Simulation summary

rock salt Al0.67Sc0.33N with Y on 16.7% of the cation sites, stress-free, one quasi-random Al24Sc16Y8N48 cell by r²SCAN+rVV10 => cell volume normalised by the number of cation sites 21.05 Å³
Al-doped polar orthorhombic Hf0.5Zr0.5O2 (Pca2₁) with Al on 12.5% of cation sites and charge-compensating vacancies on 3.12% of O sites, (111) film, ε_xx = ε_yy = 0%, single SQS cell (Hf14Zr14Al4O62) by r²SCAN+rVV10 (remark: the polar phase is strongly distorted; a more distorted form of the stress-free polar phase is lower) => cell volume normalised by the number of cation sites 32.84 Å³, mean polar displacement of the anions from their fluorite sites 0.193 angstrom, half the trace of the in-plane stress tensor (tensile positive) -0.3 GPa
vacancy-compensated 12.5 cation% La-doped HfO2 in the polar Pca21 structure (3.12% of O sites vacant, dopants grouped on neighbouring cation sites), no external stress, supercell composition Hf28La4O62 by r²SCAN+rVV10 (remark: the polar phase is strongly distorted) => cell volume normalised by the number of cation sites 34.66 Å³, mean polar displacement of the anions from their fluorite sites 0.216 angstrom
wurtzite-type AlN doped with zinc on 4.17% of the cation sites and oxygen on 4.17% of the anion sites, relaxed lattice parameters and positions (zero stress), one Al46Zn2N46O2 SQS, no configurational averaging by r²SCAN+rVV10 => cell volume normalised by the number of cation sites 20.84 Å³, c-to-a ratio 1.603, average internal parameter u 0.3810
Gd-doped layered hexagonal GaN (4.17% of cation sites, layers held flat), relaxed lattice parameters and positions (zero stress), one Ga46Gd2N48 SQS, no configurational averaging by r²SCAN+rVV10 => cell volume normalised by the number of cation sites 22.70 Å³, c-to-a ratio 1.415
polar o-phase of ZrO2 (Pca2_1) with Ge substituting 3.12% of the cations and 3.12% of the O sites left vacant without charge compensation, σ = 0, Zr31GeO62 SQS (one configuration), homogeneous P reversal through P4_2/nmc by r²SCAN+rVV10 => volume per cation at the transition state 34.08 Å³, calculated band gap (at the transition state) 1.8 eV
AlN (wurtzite), Be content 4.17% and Ge content 4.17% of cation sites, relaxed lattice parameters and positions (zero stress), one Al44Be2Ge2N48 SQS, no configurational averaging by r²SCAN+rVV10 => cell volume normalised by the number of cation sites 20.58 Å³, c-to-a ratio 1.604, average internal parameter u 0.3812
Hf0.5Zr0.5O2 with the antipolar Pbca structure, +1% biaxial strain relative to the polar phase's (111) plane, lowest-energy orientation for this phase, one Hf16Zr16O64 SQS cell by r²SCAN+rVV10 => cell volume normalised by the number of cation sites 33.74 Å³, half the trace of the in-plane stress tensor (tensile positive) 4.9 GPa
wurtzite AlN doped with Zn on 6.25% of cation sites and charge-compensated by vacancies on 2.08% of the N sites, cell relaxed to zero stress, single Al45Zn3N47 SQS, all units switched together via the layered hexagonal phase by r²SCAN+rVV10 => volume per cation at the transition state 19.88 Å³, c/a (TS) 1.304, calculated band gap (at the transition state) 1.3 eV
rock salt AlN with Lu on 50% of the cation sites, stress-free, one quasi-random Al24Lu24N48 cell by r²SCAN+rVV10 => cell volume normalised by the number of cation sites 22.18 Å³
tetragonal (P42/nmc) HfO2 with La on 6.25% of the cation sites and compensating vacancies on 1.56% of the O sites, clamped to the polar phase's (001) plane at -1% biaxial strain, in its own lowest orientation, one quasi-random Hf30La2O63 cell by r²SCAN+rVV10 (remark: the tetragonal cell is distorted, and is tetragonal only on average) => cell volume normalised by the number of cation sites 33.45 Å³, half the trace of the in-plane stress tensor (tensile positive) -5.0 GPa
o-HfO2 (Pca2₁, polar), (001)-oriented layer strained biaxially by +1%, whole-crystal polarization flip where former spacer layers turn polar and former polar layers turn into spacers by r²SCAN+rVV10 (remark: the band's highest image may be no saddle) => volume per cation at the transition state 33.70 Å³, calculated band gap (at the transition state) 5.3 eV